{"compound": "wurtzite AlN", "space_group": "P6_3mc", "system": "Al-site As, charge state +2, free-carrier scattering neglected, directionally averaged", "method": "r2SCAN + T-matrix and Boltzmann transport", "remark": "this method missed its lab check on dopants that give free carriers; the defect's scattering is probably a little low", "threshold defect concentration (lowering the lattice thermal conductivity at 300 K by 10%) [cm⁻³]": 8.4e+18, "threshold defect concentration (lowering the lattice thermal conductivity at 300 K by 50%) [cm⁻³]": 1.1e+20}
{"compound": "body-centered cubic Mo", "system": "diffusion of Mo-site Ni via Mo vacancies, path: the lowest for long-range travel", "method": "DFT-PBEsol", "remark": "this method missed its lab check", "lowest principal value of the saddle's elastic dipole less the ground state's orientation average (positive if it expands the crystal) [eV]": -4.5, "middle principal value of the saddle's elastic dipole less the ground state's orientation average (positive if it expands the crystal) [eV]": 0.2, "highest principal value of the saddle's elastic dipole less the ground state's orientation average (positive if it expands the crystal) [eV]": 1.2}